## SnPb2Se3 (space group P-3m1, no. 164), under 4 GPa
DFT-PBE results
lowest optical phonon at the zone centre (negative if imaginary): 52.51 cm⁻¹

## lithium aluminum diselenide (space group R3m, no. 160)
PET-OMat-S (machine-learned potential) results
lowest optical phonon at the zone centre (negative if imaginary): 59.28 cm⁻¹

## BiI3-type iron trichloride
LDA+U results
net magnetic moment: 0.00 μB per atom

## RbMn2AsSe (space group I-4m2)
DFT (LDA) results
remark: not the ground state
density of states within about 0.2 eV of the Fermi level: 1.050 states/eV per atom
spin polarisation near the Fermi level: -52.81 %
largest spin moment on one atom: 3.558 μB

## AlB2P2Sb (space group P3m1, no. 156), lattice parameters set to AlB2P2As values
MACE-MPA-0 (machine-learned potential) results
shear modulus (Hill average): 34.12 GPa
Young's modulus (Hill average): 96.12 GPa
elastic constant C11: 213.5 GPa
elastic constant C12: 141.2 GPa
elastic constant C13: 150.6 GPa
elastic constant C33: 282.7 GPa

## In2SiF6 (space group Fm-3m, no. 225)
rev-vdW-DF2 results
mean electron effective mass: 0.53 electron masses

## SnMgSSe (space group Pmm2), on the lattice of PbMgSSe
DFT-PBE results
computed band gap: 0.34 eV

## ZnPb2SeTe2 (space group P-3m1, no. 164)
DFT-PBE results
remark: doubtful
density of states within about 0.2 eV of the Fermi level: 0.031 states/eV per atom

## 1T-germanium disulphide
DFT-r2SCAN results
remark: doubtful: it includes the strain energy of another functional's geometry
energy relative to the P42/nmc structure: 98.13 meV/atom

## Sn3Ag5Ni4 (space group P3m1, no. 156), under 1.5 GPa
DFT-PBEsol results
density of states within about 0.4 eV of the Fermi level: 0.518 states/eV per atom

## elemental silicon-III, biaxially strained by -1% in the (001) plane
DFT (LDA) results
lowest optical phonon at the zone centre (negative if imaginary): 140.1 cm⁻¹

## InTe, sheet
DFT-PBEsol results
electron affinity: 3.84 eV